CCSD(T)//ωB97X-D3(BJ) gives the gas-phase dissociative ionization e⁻ + CHBr3 → CHBr2⁺ + Br + 2 e⁻ a thermochemical threshold energy at 0 K of 10.60 eV.
PBE0-D3(BJ)//ωB97X-D3(BJ) gives the gas-phase dissociative electron attachment e⁻ + V(O)Me3 → VMe3 + O⁻ (remark: not checked against measurements) a thermochemical threshold energy at 0 K of 4.96 eV.
PBE0-D3(BJ)//ωB97X-D3(BJ) gives the gas-phase dissociative electron attachment e⁻ + SiF3(NCO) → SiF3 + NCO⁻ (remark: not checked against measurements) a thermochemical threshold energy at 0 K of 1.94 eV.
B2GP-PLYP-D3(BJ)//ωB97X-D3(BJ) predicts that the electron-impact fragmentation of RhOCl gas into the cation RhCl⁺ and the atomic anion O⁻ (remark: not checked against measurements) has a thermochemical threshold energy at 0 K of 11.72 eV.
PBE0-D3(BJ)//ωB97X-D3(BJ) gives the gas-phase dissociative electron attachment e⁻ + GeMe3(OAc) → GeMe2(OAc)⁻ + CH3 (remark: not checked against measurements) a thermochemical threshold energy at 0 K of 1.55 eV.
CCSD(T)//ωB97X-D3(BJ) predicts that the gas-phase dissociative electron attachment e⁻ + GaMe2(NH2) → GaMe2 + NH2⁻ (remark: not checked against measurements) has a thermochemical threshold energy at 0 K of 3.34 eV.
ωB97M-V//ωB97X-D3(BJ) gives the gas-phase dissociative electron attachment e⁻ + Au(CO) → Au⁻ + CO (remark: not checked against measurements) a thermochemical threshold energy at 0 K of -1.43 eV.
ωB97M-V//ωB97X-D3(BJ) predicts that the gas-phase dissociative electron attachment e⁻ + MoO2Cl(NEt2) → MoOCl(NEt2)⁻ + O (remark: not checked against measurements) has a thermochemical threshold energy at 0 K of 4.86 eV.